PET-OMAD-S (machine-learned potential) run on WNb₃Ta₂ (No. 65) finished: Voigt–Reuss–Hill shear modulus = 28.66 GPa, Young's modulus E in the Hill approximation = 81.46 GPa, maximum phonon frequency at Γ (simulation cell) = 216.3 cm⁻¹, formation energy referenced to the Cmmm phases of Nb₅W and Ta₅W = 5.090 meV per atom, Poisson's ratio (Hill) = 0.421, longitudinal sound velocity vl (polycrystalline) = 3.989 km s⁻¹
DFT (PBEsol) run on ZrCoZn (Imma) (remark: without LO-TO splitting) finished: highest phonon wavenumber at q = 0 (without LO–TO splitting) = 325 cm⁻¹
r2SCAN+D3(BJ)-ATM run on Nb₂SnO₆ (No. 15), -4.5% biaxial strain in the (001) plane finished: ⟨ε∞⟩ = 6.467, static refractive index n(0) averaged over directions = 2.543
mTASK run on ScBaTe₂F (No. 123) finished: reciprocal of the direction-averaged inverse hole effective mass = 0.382 m_e
DFT (PBEsol) run on ordered CoNiAs₀.₂₅P₀.₇₅ (No. 107) finished: mean atomic volume = 11.1 A^3/atom
TM run on AlLiS₂ (No. 115) finished: mean atomic volume = 19.1 A^3/atom
PET-MAD-S 1.6 (machine-learned potential) run on B₃NP₂ (No. 44) finished: θD from the mean sound velocity = 1184 K
DFT (PBEsol) run on ZnBaOS (No. 186) finished: ε(0) = 12.1
DFT (PBEsol) run on ordered Sn₀.₅Ge₀.₅ (No. 187) finished: lowest ω_opt(Γ) (< 0 if imaginary) = 25.68 cm⁻¹
DFT (PBEsol) run on ZnCuAg₂ (No. 99) finished: density ρ = 9.848 g cm⁻³, ⟨dNN⟩ = 2.591 angstrom, unit-cell parameter a = 2.901 angstrom, unit cell dimension c = 6.904 angstrom, mean distance d_avg of the 12 nearest atoms from the Ag site = 2.821 angstrom
DFT (r2SCAN) run on LaY4Cu (P4/mmm) finished: calculated energy gap = 0.00 eV
TASK run on ordered Mg₀.₅Hg₀.₅S (No. 115), -2% uniaxial strain along [100] finished: calculated direct gap Eg,dir = 2.330 eV